Computed values

Tl2Cu2HfSe4 in C2/m, no. 12 by r2SCAN+rVV10+SOC (remark: doubtful) → average electron effective mass 0.35 m₀
KRb5Au2Br4 in C2/m by MACE-MPA-0 (machine-learned potential) → arithmetic mean of the Voigt and Reuss shear moduli 6.65 GPa, isotropic Young's modulus in the Voigt–Reuss–Hill (VRH) scheme 16.98 GPa, highest phonon frequency at q = 0 for the cell used in the calculation 109.9 cm⁻¹, mixing energy relative to Rb3AuBr2 and K3AuBr2 in the Immm structure 1.044 meV per atom, νH 0.277, aggregate compressional wave velocity VP 2.344 km s⁻¹